First-principles data

Compound, System, Theory, Remark, Result
(O2)_i in amorphous In–Ga–Zn–O (In:Ga:Zn = 3:1:1), "site: beside a void, form at q = 0: triplet O2, metal bonds: none on either O, E_C − E_F = 0 eV, reference: O2(g)", r2SCAN meta-GGA, "a learned potential made the glass; not checked against measurements, and a related check on crystals missed; without dispersion; one site in one model", formation energy (charge -2) 0.31 eV
Ru(cyclo[CH2CHCHCHCHCH])(C6H6) adsorbed on Al-terminated RuAl(100), -, optB88-vdW//rev-vdW-DF2, "the same calculation in rev-vdW-DF2 missed its lab check; some starts fell apart, so it may be short-lived", "formation energy (against Ru(s), CH4(g) and H2(g)) 11.94 eV"
additional H2O unit in noncrystalline InGaZnO4 (present as the molecule or as two hydroxyl species), "at a site beside a void where it rests at charge 0 as two hydroxyls, with O bonded to Ga at 1.87 Å, In at 2.23 Å, and O bonded to Zn at 1.99 Å, In at 2.12 Å, Fermi level at the conduction band minimum, against water vapour", r2SCAN meta-GGA, "a learned potential made the glass; not checked against measurements, and a related check on crystals missed; without dispersion; one site in one model", formation energy (charge 0) -1.07 eV
Sc(C2H5)Cl2 on the mixed aluminum/scandium-terminated Al3Sc (111) surface, -, RPBE//rev-vdW-DF2, the same calculation in rev-vdW-DF2 missed its lab check, "formation energy (against Sc(s), CH4(g), HCl(g) and H2(g)) -2.60 eV"